{"compound": "cubic cerium copper antimonide Ce3Cu3Sb4", "space_group": "I-43d, No. 220", "method": "r2SCAN", "remark": "the magnetic order is undecided", "largest atomic magnetic moment [μB]": 1.00, "saturation magnetic polarisation Js [T]": 0.00}
{"compound": "triclinic Co8AuGe8Te7", "space_group": "P1, No. 1", "method": "r2SCAN", "remark": "the magnetic order is undecided", "largest atomic magnetic moment [μB]": 0.65, "saturation magnetic polarisation Js [T]": 0.03, "absolute DOS spin polarization at EF [%]": 89, "ferromagnetic stabilization energy relative to the lowest competing magnetic order [meV per magnetic atom]": 0.0}
{"compound": "orthorhombic Tb-Co-Bi compound Tb5CoBi2", "space_group": "Pnma, No. 62", "method": "r2SCAN", "remark": "4f moments left out; the magnetic order is undecided", "largest atomic magnetic moment [μB]": 0.99, "saturation magnetic polarisation Js [T]": 0.02, "absolute DOS spin polarization at EF [%]": 50, "ferromagnetic stabilization energy relative to the lowest competing magnetic order [meV per magnetic atom]": 3}
{"compound": "triclinic Hg8Cd7WTe8S8", "space_group": "P1, No. 1", "method": "r2SCAN+rVV10", "largest atomic magnetic moment [μB]": 0.79, "saturation magnetic polarisation Js [T]": 0.02}